Computed values

formula	symmetry	system	functional	result
orthorhombic Co6Ga5Ge (cobalt gallium germanide)	Cmmm, no. 65	FM	r²SCAN	density of states within about 0.4 eV of the Fermi level 0.448 states/eV per atom; spin polarisation near the Fermi level 20.71 %; largest spin moment on one atom 0.639 μB
orthorhombic Ni5In3 intermetallic	Cmmm, no. 65	-	HSE06	calculated band gap 0.00 eV
monoclinic Sc3Zr2Co2 intermetallic	C2/m, no. 12	at a pressure of 12 GPa	r²SCAN	volume 17.4 Å³/atom
orthorhombic CoRhNiAg intermetallic	Cmm2, no. 35	lattice parameters set to RuRhNiAg values	HSE12s	net moment 1.07 μB/atom